Simulation summary

barium gallium oxide (Ba₃GaO) (No. 62), (100) face, terminated by Ba over BaGaO by r2SCAN+rVV10 → tensile surface stress averaged over directions 0.5 N/m